Task: estimate the rev-vdW-DF2 result for the reaction NbI5* + H* → NbI4* + HI* on Si-terminated NbSi2(10-12) precovered with 9.8 H per nm² (slab cell with a surface area of 1.53 nm²) (remark: the barrier may be too high, as the path starts above the reactants' lowest state; the surface itself rearranges; the layer rearranges into a higher form than its reference, and a lower one may exist).
Answer: d(Nb–I) at the transition state for the bond being cleaved 4.74 angstrom, d(I–H) at the transition state for the incipient bond 1.67 angstrom, magnitude of the imaginary vibrational wavenumber at the saddle point, slab kept rigid 17 cm^-1, q_ads(TS), net Bader charge -0.42 e and zero-point energy correction to the forward activation energy -0.05 eV